First-principles data

ZrW4Mo5 (space group P4/mmm) by PET-MAD-S 1.6 (machine-learned potential) (remark: without LO-TO splitting) -> highest zone-center phonon 248 cm⁻¹
CoCu6Al (space group R-3m) by DFT (r2SCAN) (remark: without LO-TO splitting) -> highest zone-center phonon 307 cm⁻¹
CsLi2BiBr6 (space group R-3) by DFT (PBEsol) (remark: without LO-TO splitting) -> highest zone-center phonon 256 cm⁻¹
Ir2PtGe4 (space group C2/m) by PET-OMat-S (machine-learned potential) (remark: without LO-TO splitting) -> highest zone-center phonon 264 cm⁻¹
HfPdCu (space group P4/mmm) by MACE-MPA-0 (machine-learned potential) (remark: without LO-TO splitting) -> highest zone-center phonon 166 cm⁻¹
Pt2Au3Ag2 (space group C2/m) by EAM (force field) (remark: without LO-TO splitting) -> highest zone-center phonon 163 cm⁻¹
Co3In2O8 (space group C2/m) by PET-OMat-S (machine-learned potential) (remark: without LO-TO splitting) -> highest zone-center phonon 641 cm⁻¹
LaBiO3 (space group Pnma) by DFT (PBEsol) (remark: without LO-TO splitting) -> highest zone-center phonon 527 cm⁻¹
Pd4NiAl5 (space group P4/mmm) by DFT (PBEsol) (remark: without LO-TO splitting) -> highest zone-center phonon 367 cm⁻¹
CaCo4In6 (space group I-42m) by DFT (PBEsol) (remark: without LO-TO splitting) -> highest zone-center phonon 294 cm⁻¹
Mg4IrPtSi2 (space group P-6m2) by PET-OMat-S (machine-learned potential) (remark: without LO-TO splitting) -> highest zone-center phonon 344 cm⁻¹
LaY4P5 (space group Immm) by DFT (PBEsol) (remark: without LO-TO splitting) -> highest zone-center phonon 305 cm⁻¹
BaAgI3 (space group C2/m) by DFT (PBEsol) (remark: without LO-TO splitting) -> highest zone-center phonon 138 cm⁻¹
RbHgBr3 (space group C2/m) by DFT (PBEsol) (remark: without LO-TO splitting) -> highest zone-center phonon 188 cm⁻¹
Pd8Zn2As (space group Immm) by DFT (PBEsol) (remark: without LO-TO splitting) -> highest zone-center phonon 297 cm⁻¹
HfTa2MoC4 (space group C2/m) by DFT (PBEsol) (remark: without LO-TO splitting) -> highest zone-center phonon 694 cm⁻¹
Ba2Nb2O7 (space group C2/m) by MACE-MPA-0 (machine-learned potential) (remark: without LO-TO splitting) -> highest zone-center phonon 837 cm⁻¹
CrMn2C (space group Cmcm) by DFT (PBEsol) (remark: without LO-TO splitting) -> highest zone-center phonon 696 cm⁻¹
SnP2O6F2 (space group P-3) by DFT (LDA) (remark: without LO-TO splitting) -> highest zone-center phonon 1079 cm⁻¹
Ag2CuAl2 (space group R-3m) by DFT (PBEsol) (remark: without LO-TO splitting) -> highest zone-center phonon 293 cm⁻¹
Ca5Ag (space group P4/mmm) by DFT (PBEsol) (remark: without LO-TO splitting) -> highest zone-center phonon 175 cm⁻¹
YCuP (space group P-6m2) by DFT (PBEsol) (remark: without LO-TO splitting) -> highest zone-center phonon 363 cm⁻¹
Fe5Ni6Cu (space group Cmmm) by DFT (PBEsol) (remark: without LO-TO splitting) -> highest zone-center phonon 293 cm⁻¹
MgScNi (space group P-62m) by DFT (PBEsol) (remark: without LO-TO splitting) -> highest zone-center phonon 328 cm⁻¹
Hf6Fe5Co (space group Immm) by DFT (PBEsol) (remark: without LO-TO splitting) -> highest zone-center phonon 234 cm⁻¹
BaPd2Sn2 (space group P4/nmm) by PET-MAD-S 1.6 (machine-learned potential) (remark: without LO-TO splitting) -> highest zone-center phonon 164 cm⁻¹
Ir4Zn5 (space group I4/mmm) by DFT (PBEsol) (remark: without LO-TO splitting) -> highest zone-center phonon 219 cm⁻¹
Zr4ZnIn (space group C2/m) by MACE-MPA-0 (machine-learned potential) (remark: without LO-TO splitting) -> highest zone-center phonon 164 cm⁻¹
Ti3Pt2NiSi3 (space group Imm2) by DFT (PBEsol) (remark: without LO-TO splitting) -> highest zone-center phonon 384 cm⁻¹
Zr2Zn3 (space group Fdd2) by PET-OMat-S (machine-learned potential) (remark: without LO-TO splitting) -> highest zone-center phonon 241 cm⁻¹
Ru2NiCu (space group P4/mmm) by SevenNet-l3i5 (machine-learned potential) (remark: without LO-TO splitting) -> highest zone-center phonon 273 cm⁻¹
Y2NiGe (space group P21/m) by DFT (PBEsol) (remark: without LO-TO splitting) -> highest zone-center phonon 199 cm⁻¹